First-principles data

tetragonal Sr2CuInO3S (P4/nmm) was studied in r²SCAN + SOC (remark: The undoped crystal's own electrons and holes change the coefficient by 10 μV/K or more up to 10¹⁸ per cm³ at 900 K, and the second set's often at heavier doping and lower temperature too. Those values hang on the gap, and on giving electrons and holes the same relaxation time. r2SCAN usually makes a gap too narrow. HSE06 gives these bands a gap of 2.00 eV), where its undoped Seebeck coefficient at 600 K equals -720 μV K⁻¹ and its undoped Seebeck coefficient at 900 K equals -491 μV K⁻¹. Mobile electrons in orthorhombic Cu2SnSeS2 (Cmc2_1) was studied in HSE06 + SOC, where its (S²σ/τ)_max at room temperature equals 4.9 ×10¹⁰ W/(m K² s), its (S²σ/τ)_max at T = 600 K equals 17 ×10¹⁰ W/(m K² s) and its (S²σ/τ)_max at T = 900 K equals 28 ×10¹⁰ W/(m K² s). Within HSE, tetragonal Sr3GeO5 (P4/ncc) is found to have an optical permittivity ε_opt of 3.18, a n of 1.78, a birefringence Δn of 0.021, an electronic zero-frequency reflectivity R(0) of 0.079 and an electronic polarizability of 14.0 Å³ per formula unit. rhombohedral TlScTe2 (R-3m) was studied in r²SCAN+rVV10, where its mean onsite force constant of the thallium atoms equals 25 N/m, its mean onsite force constant of the scandium atoms equals 83 N/m and its mean onsite force constant of the tellurium atoms equals 74 N/m. Within r²SCAN+rVV10, orthorhombic TlHgAsS3 (Cmce) is found to have a per-axis rms displacement of Tl atoms from equilibrium at 298 K of 0.174 angstrom, a per-axis rms displacement of Hg atoms from equilibrium at 298 K of 0.175 angstrom, a per-axis rms displacement of As atoms from equilibrium at 298 K of 0.134 angstrom and a per-axis rms displacement of S atoms from equilibrium at 298 K of 0.140 angstrom. monoclinic SrSc2Si3O10 (P2_1/m) (evaluated at temperature T = 600 K) was studied in r²SCAN, where its κ_ph equals 3.0 W/(m K), its lattice thermal conductivity without isotope scattering equals 3.0 W/(m K), its lattice thermal conductivity at a crystallite size of 100 nm equals 2.6 W/(m K), its lattice thermal diffusivity α_L equals 0.99 mm²/s, its volumetric heat capacity at constant volume equals 3.02 MJ/(m³ K) and its heat-capacity-weighted phonon–phonon linewidth in per cent of frequency equals 3.2. Within r²SCAN, layered perovskite Sr2Nb2O7 (Cmc2_1) (remark: signs depend on the cell's orientation) is found to have a piezoelectric modulus e15 of -1.51 C/m², a piezoelectric modulus e24 of 0.85 C/m², a piezoelectric modulus e31 of 0.90 C/m², a piezoelectric modulus e32 of 0.25 C/m² and a piezoelectric modulus e33 of -2.90 C/m². Within r²SCAN, Ba4PdTi2O10 (Cmce) is found to have a phonon contribution to the Helmholtz free energy (T = 50 K) of 56 meV per atom, a phonon contribution to the Helmholtz free energy (T = 100 K) of 54 meV per atom, a phonon contribution to the Helmholtz free energy (T = 200 K) of 41 meV per atom, a phonon contribution to the Helmholtz free energy (T = 298 K) of 20 meV per atom, a phonon contribution to the Helmholtz free energy (T = 600 K) of -82 meV per atom and a phonon contribution to the Helmholtz free energy (T = 1000 K) of -274 meV per atom.